First-principles data

Compound & Case & Functional & Remark & (+4/+2) charge transition level above the a-ZrO2 VBM [eV] \\
\hline
an O vacancy with added 2 H near the interface of amorphous ZrO2 on amorphous Al2O3 & 0.1 Å into the amorphous Al2O3 from interface 1 & r²SCAN & one site in one model; the passivant doesn't stay bonded at the defect; includes a wider rearrangement of the stack; the same calculation in HSE06 missed its lab check & 2.36 \\